Computed values

At the r2SCAN on r2SCAN+rVV10 geometries level, a (111) slab in vacuum with 5 cation layers cleaved from bulk cubic HfO2 (space group P-43m) (with 4 H2O taken up on each face per 44 Å² cell) (remark: not checked against measurements; the film left that phase as it relaxed, and what it became depends on the search; some molecules are loosely bound and turn easily; sensitive to the arrangement of H) shows an absolute difference in E_vac between the top and bottom surfaces of 3.42 eV.